Computed values

Crystal, Space group, Case, Theory, Result
cubic Al2Ta3C, P4132, "point defect N(C), 1 out of 4", r2SCAN meta-GGA, lattice constant a 7.048 Å; mean distance from the doped site to its 6 nearest neighbours 2.193 Å; change in volume per atom -0.617 %
triclinic Mo2Cu3O9, P-1, -, r2SCAN meta-GGA, lattice constant a 7.309 Å; lattice constant b 7.759 Å; lattice constant c 8.056 Å
TaW3Mo4, Pmmm, -, r2SCAN meta-GGA, lattice constant a 3.174 Å; lattice constant b 4.489 Å; lattice constant c 8.969 Å
tetragonal TaTiAlO6, P42nm, -, r2SCAN meta-GGA, lattice constant a 4.578 Å; lattice constant c 8.880 Å
cubic AlCuCo, F-43m, "point defect Li(Cu), 1 out of 16", r2SCAN meta-GGA, lattice constant a 5.583 Å; mean distance from the doped site to its 8 nearest neighbours 2.404 Å; change in volume per atom 5.722 %
hexagonal Co6WNb, P-6m2, -, DFT (PBEsol), lattice constant a 5.070 Å; lattice constant c 4.068 Å
hexagonal Cu3Ca2Ge, P63/mmc, -, r2SCAN meta-GGA, lattice constant a 5.341 Å; lattice constant c 8.450 Å
LaCoC, P42/mmc, -, DFT (PBEsol), lattice constant a 3.622 Å; lattice constant c 7.626 Å
triclinic Ga6InP7, P1, "point defect Zn(Ga) (site 2 of 3), 1 out of 12", r2SCAN meta-GGA, lattice constant a 5.494 Å; lattice constant b 6.757 Å; lattice constant c 8.716 Å; mean distance from the doped site to its 4 nearest neighbours 2.354 Å; change in volume per atom -0.267 %
rhombohedral Zr4C3P, R-3m, -, r2SCAN meta-GGA, lattice constant a 3.408 Å; lattice constant c 34.27 Å
PbFCl-type europium(III) oxychloride, P4/nmm, "point defect N(O), 1 out of 8", DFT (PBEsol), lattice constant a 3.914 Å; lattice constant c 6.731 Å; mean distance from the doped site to its 4 nearest neighbours 2.299 Å; change in volume per atom 0.193 %
rhombohedral Al3ZnSc2, R-3m, "point defect Hf(Sc), 1 out of 8", r2SCAN meta-GGA, lattice constant a 5.329 Å; lattice constant c 12.77 Å; mean distance from the doped site to its 16 nearest neighbours 3.119 Å; change in volume per atom -0.659 %